Simulation summary

a 5-atom Fe cluster on Rh(111) (lowest heaped or upright form) was studied in DFT (PBEsol), where its closest Fe···Fe contact within the cluster equals 2.33 Å, its d_min to surface Rh equals 2.39 Å, its qB(cluster) equals 1.34 e, its Σm_Hirshfeld over the cluster atoms (spin only) equals 15.4 μ_B and its cluster–support adhesion energy, E_adh (gas-phase cluster fixed in the adsorbed geometry as reference, positive for binding) equals 11.71 eV.

An O atom (bonded to 1 In and 2 Ga; 3.55 Å from the defect) at interstitial H (charge -1; as H on metal; nearest metals Ga at 1.7 Å, In at 2.2 Å, Ga at 2.8 Å, Zn at 2.9 Å and In at 3.0 Å) in a-InGaZnO (In:Ga:Zn = 2:3:1) was studied in r2SCAN meta-GGA (remark: such values missed their lab check; a learned potential made the glass; usually not the lowest form at this charge; includes a lasting rearrangement of the glass), where its nuclear quadrupole coupling constant C_Q of ¹⁷O equals 3.53 MHz and its quadrupolar asymmetry equals 0.53.

polar orthorhombic (Pca21) HfO2 with Y on 12.5% of the cation sites and compensating vacancies on 3.12% of the O sites ((111) film at +2% biaxial strain, one quasi-random Hf28Y4O62 cell, uniform polarization reversal through the tetragonal structure) was studied in r2SCAN meta-GGA (remark: the same calculation in r2SCAN+rVV10 missed its lab check; real films switch at far lower fields), where its intrinsic coercive field for forward switching, from the steepest slope of the energy path equals 5.8 MV/cm and its intrinsic coercive field from the maximum slope of the switching path, backward equals 2.5 MV/cm.

Within TASK, interstitial silicon near the interface of SiO2 on Si3N4 (2.3 Å into amorphous Si3N4 from interface 1, bonded to 2 N at charge +2 and to 1 N + 3 Si at charge -2) (remark: one site in one model; its rebonding leaves an atom further out short of a bond; the same calculation in HSE06 missed its lab check) is found to have a +1/0 CTL referenced to the VBM of amorphous Si3N4 of 2.20 eV.